{"formula": "Cu₃Ga₃Te₄Se₂", "sg": "C2", "xc": "r2SCAN+rVV10", "modulus of elasticity in shear [GPa]": 29, "elastic modulus (E) [GPa]": 75}
{"formula": "(112̄0) Th₃Pd₄ surface", "sg": "R3̄", "xc": "r2SCAN+rVV10", "work function φ [eV]": 3.5}
{"formula": "TiMoAl6", "sg": "P4/mmm", "case": "interstitial I", "xc": "r2SCAN meta-GGA", "remark": "with one Al atom pushed out of its site", "effective volume of one added iodine atom [Å^3]": 39.3}
{"formula": "Ti6Ga2N", "sg": "P-3m1", "xc": "r2SCAN meta-GGA", "heat of formation [eV atom⁻¹]": -0.8}
{"formula": "CoCu", "sg": "P3m1", "xc": "r2SCAN meta-GGA", "atomic volume [Å³ per atom]": 11}
{"formula": "AgZnGaS₃", "sg": "Cm", "xc": "G0W0@r2SCAN (with r2SCAN's spin-orbit coupling added)", "theoretical energy of the minimum direct gap above E_g in G₀W₀ with SO coupling [eV]": 0.04}
{"formula": "CaAg₂O₄", "sg": "I4₁/a", "xc": "HSE06 hybrid DFT", "theoretical E_gap [eV]": 2.6}
{"formula": "BaHf(PO₄)₂", "sg": "C2/m", "xc": "HSE06 hybrid DFT", "theoretical direct band gap [eV]": 6.96}
{"formula": "PdPtBi₂", "sg": "P3̄m1", "case": "Hᵢ", "xc": "r2SCAN meta-GGA", "binding energy of a single interstitial H atom [eV]": -0.68, "effective volume of one added hydrogen atom [Å^3]": 7.1, "total magnetic moment of the cell with one extra H atom relative to the pristine cell [Bohr magnetons]": 0.00}
{"formula": "vanadyl arsenate (VO(AsO₄))", "sg": "P2₁/c", "xc": "G0W0 with spin-orbit coupling", "theoretical E_gap [eV]": 4.4}
{"formula": "(103) stannite Cu₂HgSiTe₄ surface", "xc": "r2SCAN meta-GGA", "surface energy [J/m^2]": 0.4}
{"formula": "Ba3Mn2RuO9", "sg": "R-3m", "case": "(11-20) surface, slab: large", "xc": "the study of adsorption in HSE06+D4 (starting from r2SCAN's structures)", "ΔE_ads(OH) at the HSE06-D4 level [eV]": -0.599}
{"formula": "VFe₃Ni₁₂", "sg": "P4/mmm", "xc": "r2SCAN meta-GGA", "ΔE for the lowest-energy site swap of two unlike atoms [eV]": 0.52}
{"formula": "(102) Ag₂CdZn surface", "sg": "P4/mmm", "xc": "r2SCAN+rVV10", "work function φ [eV]": 4.6}
{"formula": "(110) Y₃Ni surface", "sg": "Pnma", "xc": "r2SCAN meta-GGA", "surface energy [J/m^2]": 1.2}
{"formula": "Fe₃Ni₅", "sg": "I4/mmm", "xc": "r2SCAN meta-GGA", "mean formation energy of a set of vacancies [eV]": 1.68}
{"formula": "Th₃₁Hf", "sg": "Pm3̄m", "xc": "r2SCAN meta-GGA", "atomic volume [Å³ per atom]": 32}
{"formula": "ScZr₂N₃", "sg": "Immm", "xc": "DFT (PBEsol)", "total magnetic moment per atom [μB per atom]": 0.0}
{"formula": "Gd3Cu3Sb4", "sg": "I-43d", "xc": "HSE06 hybrid DFT", "theoretical E_gap [eV]": 0.5}
{"formula": "LaBiO₄", "sg": "P2₁/c", "xc": "r2SCAN+rVV10", "atomic volume [Å³ per atom]": 16}
{"formula": "CuAgZn₂", "sg": "P4/mmm", "xc": "r2SCAN meta-GGA", "K_0 [GPa]": 120}
{"formula": "BiSc3S6", "sg": "P21/m", "xc": "r2SCAN meta-GGA", "modulus of elasticity in shear [GPa]": 36, "elastic modulus (E) [GPa]": 92}
{"formula": "RbTbS₂", "sg": "R3̄m", "xc": "the study of doping limits (r2SCAN+rVV10, against HSE06's band edges)", "n-type doping limit below the conduction band minimum [eV]": -0.90, "p-type pinning energy relative to the VBM [eV]": -0.04, "larger of the n-type and p-type doping limits [eV]": -0.04}
{"formula": "sodalite-type Cd₄Al₆O₁₂Te", "xc": "HSE06 hybrid DFT", "theoretical direct band gap [eV]": 3.89, "theoretical energy gap including spin-orbit interaction [eV]": 3.72}
{"formula": "Nb₅Ge₄", "sg": "Pnma", "xc": "r2SCAN meta-GGA", "total magnetic moment per atom [μB per atom]": 0.0}
{"formula": "Fe₇Ni₅", "sg": "Cmmm", "case": "Heᵢ", "xc": "r2SCAN meta-GGA", "binding energy of a single interstitial He atom [eV]": -4.44, "effective volume of one added helium atom [Å^3]": 7.4, "total magnetic moment of the cell with one extra He atom relative to the pristine cell [Bohr magnetons]": 0.18}
{"formula": "dicalcium stannate (Ca₂SnO₄)", "sg": "Pbam", "xc": "derived from a search for surface states (r2SCAN)", "remark": "may differ on a face or cut of like energy", "fraction of the bulk semilocal band gap retained at the surface [%]": 82}
{"formula": "KAgS", "sg": "Pnma", "xc": "r2SCAN meta-GGA", "total magnetic moment per atom [μB per atom]": 0.0}
{"formula": "USbAs", "sg": "P4/nmm", "case": "(111) surface", "xc": "r2SCAN+rVV10", "work function φ [eV]": 4.1}
{"formula": "Tl4OTe", "sg": "P21/m", "xc": "r2SCAN+rVV10", "total magnetic moment per atom [μB per atom]": 0.0}
{"formula": "NaZn₂GaTe₄", "sg": "I4̄2m", "xc": "r2SCAN+rVV10", "modulus of elasticity in shear [GPa]": 13, "elastic modulus (E) [GPa]": 34}
{"formula": "Zr₄N", "sg": "Cmce", "case": "Sᵢ", "xc": "r2SCAN meta-GGA", "binding energy of a single interstitial S atom [eV]": 3.13, "effective volume of one added sulfur atom [Å^3]": 15.4, "total magnetic moment of the cell with one extra S atom relative to the pristine cell [Bohr magnetons]": 0.00}